We ran hybrid DFT (HSE06) on neutral H at an interstitial site in Ca1 Cu7 O12 (space group No. 204) (40-atom supercell, referenced to the pure elements) (remark: doubtful: it includes the strain energy of another functional's geometry) and found that its energy of formation is -1.3 eV.
We ran DFT (PBEsol) on a neutral Si vacancy (site 2 of 5) in Ge7 Si5 (space group No. 6) (24-atom cell, Si-rich growth conditions) and found that its energy of formation is 2.7 eV.